PbTiO₃/CaSnO₃, (001) orientation, at the in-plane lattice constant of LaAl₀.₂₅Sc₀.₇₅O₃
functional: a dielectric-dependent hybrid + spin-orbit coupling
valence band lineup (PbTiO₃ measured from CaSnO₃): 1.87 eV
calculated Eg(PbTiO₃): 2.37 eV
calculated Eg(CaSnO₃): 4.84 eV

β-Al₀.₅In₀.₂₅Ga₁.₂₅O₃/β-AlₓIn₁₋ₓGaO₃ (x = 0.75), (010) orientation, at the in-plane lattice constant of β-Al₀.₅In₀.₂₅Ga₁.₂₅O₃
functional: a dielectric-dependent hybrid + spin-orbit coupling
remark: this method failed a lab check: barrier for holes
valence band lineup (β-Al₀.₅In₀.₂₅Ga₁.₂₅O₃ measured from β-Al₀.₇₅In₀.₂₅GaO₃): 0.0846 eV

GaAs/ZnₓCd₁₋ₓS (x = 0.4375), (110) orientation, at the in-plane lattice constant of GaAs
functional: HSE06 + spin-orbit coupling
valence band lineup (GaAs measured from Zn₀.₄₃₇₅Cd₀.₅₆₂₅S): 1.52 eV
calculated Eg(GaAs): 1.30 eV
calculated Eg(Zn₀.₄₃₇₅Cd₀.₅₆₂₅S): 2.50 eV

In0.25Al0.75As0.375P0.625/ZnS0.4375Te0.5625 on GaAs(110)
functional: HSE06 + spin-orbit coupling
valence band lineup (In₀.₂₅Al₀.₇₅As₀.₃₇₅P₀.₆₂₅ measured from ZnS₀.₄₃₇₅Te₀.₅₆₂₅): -0.218 eV
calculated Eg(In₀.₂₅Al₀.₇₅As₀.₃₇₅P₀.₆₂₅): 2.01 eV
calculated Eg(ZnS₀.₄₃₇₅Te₀.₅₆₂₅): 2.04 eV